Computed values

At the r²SCAN+D3(BJ) level, ordered W0.5Mo0.5Se1.5S0.5 [P3m1] shows a volume of 19.8 Å³ per atom. At the PET-OMAD-S (machine-learned potential) level, ordered InAs0.4Sb0.6 [I-4m2] shows a volume of 32.0 Å³ per atom.